{"compound": "H at an interstitial site in amorphous In-Ga-Zn oxide (In:Ga:Zn = 1:3:2 at. ratio)", "system": "realization no. 3 of the 168-atom cell, electron chemical potential at the CBM, atomic reference ½H2", "method": "HSE06 (relaxed in HSE06)", "remark": "a learned potential made the glass; the activation energy is too high, to judge by measurements", "lowest formation energy plus long-range migration barrier (charge +1) [eV]": 0.61}
{"compound": "interstitial H in amorphous Sn-Zn oxide (Sn:Zn = 1:1)", "system": "mean over samples, Fermi level at the conduction band minimum, against ½H2", "method": "DD-PBE0", "remark": "a learned potential made the glass; the activation energy is too high, to judge by measurements on In-Ga-Zn oxides", "lowest formation energy plus long-range migration barrier (charge +1) [eV]": 0.37}
{"compound": "H at an interstitial site in amorphous In-Ga-Zn oxide (In:Ga:Zn = 2:3:1 at. ratio)", "system": "realization no. 1 of the 174-atom cell, electron chemical potential at the CBM, atomic reference ½H2", "method": "HSE06 (relaxed in HSE06)", "remark": "a learned potential made the glass; the activation energy is too high, to judge by measurements", "lowest formation energy plus long-range migration barrier (charge +1) [eV]": 0.49}
{"compound": "interstitial H in amorphous In-Hf-Zn oxide (In:Hf:Zn = 3:1:2)", "system": "145-atom sample no. 6, Fermi level at the conduction band minimum, against ½H2", "method": "HISS", "remark": "a learned potential made the glass; the activation energy is too high, to judge by measurements on In-Ga-Zn oxides; corrected for the glass's own relaxation", "lowest formation energy plus long-range migration barrier (charge +1) [eV]": 0.79}
{"compound": "H_i in a-In-W-O (In:W = 5:1)", "system": "realization no. 6 of the 165-atom cell, electron chemical potential at the CBM, atomic reference ½H2", "method": "DD-PBE0", "remark": "a learned potential made the glass; the activation energy is too high, to judge by measurements on In-Ga-Zn oxides", "lowest formation energy plus long-range migration barrier (charge +1) [eV]": 0.91}
{"compound": "H_i in amorphous InGaZnO4 with a low mass density of 4.75 g/cm³", "system": "averaged over samples, Fermi level at E_C, chemical potential from ½H2", "method": "HISS", "remark": "a learned potential made the glass; the activation energy is too high, to judge by measurements", "lowest formation energy plus long-range migration barrier (charge +1) [eV]": 0.85}
{"compound": "H at an interstitial site in amorphous In-Ga-Zn oxide (In:Ga:Zn = 2:2:1 at. ratio)", "system": "averaged over samples, Fermi level at E_C, chemical potential from ½H2", "method": "DD-PBE0", "remark": "a learned potential made the glass; the activation energy is too high, to judge by measurements", "lowest formation energy plus long-range migration barrier (charge +1) [eV]": 0.63}
{"compound": "interstitial H in amorphous In-Sn-Zn oxide (In:Sn:Zn = 4:1:1)", "system": "mean over samples, Fermi level at the conduction band minimum, against ½H2", "method": "r2SCAN", "remark": "a learned potential made the glass; the activation energy is too high, to judge by measurements on In-Ga-Zn oxides", "lowest formation energy plus long-range migration barrier (charge +1) [eV]": -0.41}
{"compound": "interstitial H in amorphous In2O3 (in cells of 150 atoms)", "system": "150-atom sample no. 3, Fermi level at the conduction band minimum, against ½H2", "method": "HSE06 (relaxed in HSE06)", "remark": "a learned potential made the glass; the activation energy is too high, to judge by measurements on In-Ga-Zn oxides", "lowest formation energy plus long-range migration barrier (charge +1) [eV]": -0.35}
{"compound": "H_i in a-In-Zn-O (In:Zn = 1:1)", "system": "realization no. 4 of the 162-atom cell, electron chemical potential at the CBM, atomic reference ½H2", "method": "DD-PBE0", "remark": "a learned potential made the glass; the activation energy is too high, to judge by measurements; corrected for the glass's own relaxation", "lowest formation energy plus long-range migration barrier (charge +1) [eV]": 0.19}
{"compound": "H at an interstitial site in amorphous In-Ga-Mg oxide (In:Ga:Mg = 1:1:1 at. ratio)", "system": "averaged over samples, Fermi level at E_C, chemical potential from ½H2", "method": "HSE06 (relaxed in HSE06)", "remark": "a learned potential made the glass; the activation energy is too high, to judge by measurements on In-Ga-Zn oxides", "lowest formation energy plus long-range migration barrier (charge +1) [eV]": 0.75}
{"compound": "interstitial H in amorphous In-Zn oxide (In:Zn = 1:3)", "system": "153-atom sample no. 3, Fermi level at the conduction band minimum, against ½H2", "method": "HSE06", "remark": "a learned potential made the glass; the activation energy is too high, to judge by measurements", "lowest formation energy plus long-range migration barrier (charge +1) [eV]": -0.17}
{"compound": "H at an interstitial site in amorphous In-Ga-Zn oxide (In:Ga:Zn = 1:2:1 at. ratio)", "system": "realization no. 8 of the 171-atom cell, electron chemical potential at the CBM, atomic reference ½H2", "method": "HISS", "remark": "a learned potential made the glass; the activation energy is too high, to judge by measurements", "lowest formation energy plus long-range migration barrier (charge +1) [eV]": 0.85}
{"compound": "interstitial H in amorphous Ga2O3", "system": "180-atom sample no. 3, Fermi level at the conduction band minimum, against ½H2", "method": "HSE06 (relaxed in HSE06)", "remark": "a learned potential made the glass; the activation energy is too high, to judge by measurements", "lowest formation energy plus long-range migration barrier (charge +1) [eV]": 0.87}
{"compound": "H_i in a-In-Zn-O (In:Zn = 1:5)", "system": "realization no. 4 of the 150-atom cell, electron chemical potential at the CBM, atomic reference ½H2", "method": "HISS", "remark": "a learned potential made the glass; the activation energy is too high, to judge by measurements", "lowest formation energy plus long-range migration barrier (charge +1) [eV]": 0.23}
{"compound": "H_i in a-In-Zn-O (In:Zn = 1:2)", "system": "realization no. 3 of the 156-atom cell, electron chemical potential at the CBM, atomic reference ½H2", "method": "DD-PBE0", "remark": "a learned potential made the glass; the activation energy is too high, to judge by measurements", "lowest formation energy plus long-range migration barrier (charge +1) [eV]": 0.24}